Within RPBE, a free-standing 2D crystal of CdH2O2 is found to have an ionization energy of 4.04 eV.

The (100) surface of InAl2As3 in I-4m2 (4.1 Å film) was studied in LDA, where its specific surface energy equals 0.68 J m-2.